{"formula": "Cd-substituted InP (F-43m, 3.12% Cd occupancy on the In site, 6.1×10²⁰ cm⁻³)", "case": "periodic array of neutral dopants, at the undoped r2SCAN+rVV10 lattice, no spin-orbit coupling", "xc": "TASK on r²SCAN geometries", "remark": "not checked against measurements", "rigid-band Fermi energy measured downward from the valence band edge of the dopant-free host at matched hole density [eV]": 0.183, "N(E_F) of the undoped host with rigid bands at the same hole concentration [per eV per cm³]": 5.1e+21}
{"formula": "amorphous InGaZnO4 cooled from the melt at 270 K/ps", "case": "In atom (bonded to 5 O at 2.00 to 2.48 Å), defect-free, quenched sample 6", "xc": "r²SCAN with semicore states", "remark": "such values missed their lab check, which had only other elements; a learned potential made the glass", "QCC C_Q for In-115 [MHz]": 384}
{"formula": "Sn-substitutional Ge in freestanding ML SnO", "xc": "HSE06 hybrid DFT", "remark": "such sites, shapes and spins missed their lab check", "total spin magnetization for charge state +2 [μB]": 0.0, "d_NN(Ge–O), q = +2 [angstrom]": 1.75, "Bader partial charge on the Ge atom, cell charge +2 [e]": 2.46, "total spin magnetization for charge state +1 [μB]": 1, "d_NN(Ge–O), q = +1 [angstrom]": 1.83, "Bader partial charge on the Ge atom, cell charge +1 [e]": 1.80}
{"formula": "the reaction CH2C(O)CHC(C)O* → CH2C(O)CHCO* + C* on Ru(0001)", "xc": "RPBE//rev-vdW-DF2", "forward activation barrier from the adsorbed reactant [eV]": 0.62}
{"formula": "surface step CHCHCCHC* + O* → CCHCCHC* + OH* on the (111) face of rhodium", "xc": "harmonic transition-state theory on rev-vdW-DF2", "remark": "this method missed its lab check on barriers", "200 °C forward rate constant per site at unit coverages, log10(k/s⁻¹)": -3.3, "300 °C forward rate constant per site at unit coverages, log10(k/s⁻¹)": -0.4, "400 °C forward rate constant per site at unit coverages, log10(k/s⁻¹)": 1.7, "base-10 logarithm of the per-site reverse rate constant in s⁻¹ at 300 °C and unit coverages": 4.0}
{"formula": "SiCl on Mo(110)", "case": "1.12 nm² cell", "xc": "rev-vdW-DF2", "remark": "the surface itself rearranges; at best metastable in rev-vdW-DF2; a forced packing, past saturation", "Ē_f per adsorbate (θ = 14.3 nm⁻², zero of energy: SiH4(g), HCl(g), H2(g)) [eV]": -0.82}
{"formula": "R-stacked bilayer of trigonal prismatic WSe2 with the top-layer anions directly above the bottom-layer metal atoms", "case": "under a vertical pressure of 4 GPa, sites lettered from the bottom, anions in capitals", "xc": "r²SCAN+rVV10", "remark": "not checked against measurements", "net number of electrons transferred per unit area from the lower layer to the upper layer [×10¹² cm⁻²]": 3.25}
{"formula": "beta-LiPb", "sg": "Pm-3m", "xc": "TASK", "remark": "not checked against measurements; the lattice has imaginary phonons at 295 K in one or more functionals", "product of bulk resistivity and electron mean free path, ρ₀λ, for constant mean free path [×10⁻¹⁶ Ω m²]": 8.25}
{"formula": "H_i defect in amorphous In-Zn oxide, cation ratio In:Zn = 1:1", "case": "charge +1, as a hydroxyl whose O is bonded to Zn at 2.03 Å, Zn at 2.05 Å, In at 2.32 Å, with the next O 1.83 Å from H", "xc": "r2SCAN meta-GGA", "remark": "a learned potential made the glass; this method's wavenumbers just missed their lab check", "harmonic O–H stretch wavenumber [cm⁻¹]": 3353, "d(O–H) [angstrom]": 0.984, "Q_B(H) [e]": 0.60}
{"formula": "CoAl", "sg": "Pm-3m", "case": "in tension along [111], other stresses relaxed", "xc": "r2SCAN meta-GGA", "initial modulus of elasticity [GPa]": 388}
{"formula": "trigonal lithium metaniobate", "case": "N on the O site", "xc": "r²SCAN with HSE06 band edges", "remark": "such peaks were too low in GaN; this method missed its lab check on levels", "PL band maximum ħω_max for radiative capture of a CBM electron in charge state 0 [eV]": 1.81}
{"formula": "monoclinic hafnium(IV) oxide", "case": "In_i migration, path: the lowest for long-range travel within one plane, charge +1", "xc": "DFT (PBEsol)", "remark": "a rival form or path lies close; not checked against measurements", "ΔP_min, lowest principal value of the transition-state elastic dipole tensor less the orientational average of the ground-state one (P > 0 for expansion) [eV]": -1.6, "middle principal value of the elastic dipole difference between the transition state and the orientational average of the ground state, positive for expansion [eV]": 10.0, "largest principal value of the saddle-point elastic dipole tensor relative to the orientationally averaged ground-state dipole tensor (positive for lattice expansion) [eV]": 12.0}